With BLYP, we obtain for trigonal ordered Mg0.5Cd0.5S in No. 156 (uniaxially strained by +4.5% along [11-20]) an E_strain of 8.236 meV/atom and a uniaxial stress (tension positive) of 2.256 GPa.

Calculations on zinc-blende BrCu (uniaxially strained by -1% along [111]) with PET-OMAD-S (machine-learned potential) yield an E_strain of 0.299 meV/atom and a uniaxial stress (tension positive) of -0.441 GPa.

Calculations on rhombohedral ClCs2F in No. 166 (biaxial ε∥ = -1.2%, (0001) plane) with PBE+D3 yield an E_strain of 0.685 meV/atom and a direction-averaged in-plane stress σip (positive for tension) of -0.258 GPa.

With GFN1-xTB (tight binding), we obtain for wurtzite AlP in No. 186 (biaxial ε∥ = -3.6%, (11-20) plane) an E_strain of 23.81 meV/atom and a direction-averaged in-plane stress σip (positive for tension) of -4.843 GPa.

With PET-OMAD-S (machine-learned potential), we obtain for δ-MoN in No. 186 (uniaxially strained by +2.4% along [0001]) an E_strain of 8.865 meV/atom and a uniaxial stress (tension positive) of 11.73 GPa.

Calculations on rhombohedral C4NbTi3 in No. 166 (biaxial ε∥ = -2%, (0001) plane) with MACE-MPA-0 (machine-learned potential) yield an E_strain of 15.42 meV/atom and a direction-averaged in-plane stress σip (positive for tension) of -12.18 GPa.

With GFN1-xTB (tight binding), we obtain for monoclinic AlAs3Ga3Sb in No. 8 (+1.6% uniaxial deformation along [001], cell otherwise fixed) an E_strain of 1.892 meV/atom and a uniaxial stress (tension positive) of 1.536 GPa.

Calculations on L10 FePt (biaxial ε∥ = +1%, (001) plane) with PET-OMat-S (machine-learned potential) yield an E_strain of 3.115 meV/atom and a direction-averaged in-plane stress σip (positive for tension) of 3.623 GPa.

With DFT (PBEsol), we obtain for hexagonal ScTe in No. 194 (uniaxially strained by +2% along [0001]) an E_strain of 1.434 meV/atom and a uniaxial stress (tension positive) of 1.039 GPa.

Calculations on hcp Co in No. 194 (biaxial ε∥ = +1.2%, (0001) plane) with EAM (force field) yield an E_strain of 3.550 meV/atom and a direction-averaged in-plane stress σip (positive for tension) of 4.112 GPa.

Calculations on orthorhombic Si2TiV in No. 65 (uniaxially strained by +3% along [001]) with MACE-MPA-0 (machine-learned potential) yield an E_strain of 5.058 meV/atom and a uniaxial stress (tension positive) of 3.679 GPa.

With DFT (PBEsol), we obtain for rhombohedral LaNd3O14Zr4 in No. 166 (biaxial ε∥ = -3%, (11-20) plane) (remark: doubtful: the reference from which the result counts may be unsound) an E_strain of 11.31 meV/atom.

With DFT (PBEsol), we obtain for Ba2PCl in R-3m (-0.8% uniaxial strain along [11-20]) an E_strain of 0.334 meV/atom and a uniaxial stress (tension positive) of -0.360 GPa.

Calculations on monoclinic CHf6N5 in No. 12 (uniaxially strained by +1.6% along [100]) with PET-OMAD-S (machine-learned potential) yield an E_strain of 4.271 meV/atom and a uniaxial stress (tension positive) of 7.214 GPa.

With DFT (PBE), we obtain for orthorhombic PbSSnTe in No. 59 (uniaxially strained by +2.4% along [001]) an E_strain of 2.389 meV/atom and a uniaxial stress (tension positive) of 1.014 GPa.

Calculations on Cu2GaAlTe4 in I-4 (+1% biaxial strain in the (001) plane) with DFT (PBEsol) yield an E_strain of 1.126 meV/atom and a direction-averaged in-plane stress σip (positive for tension) of 0.695 GPa.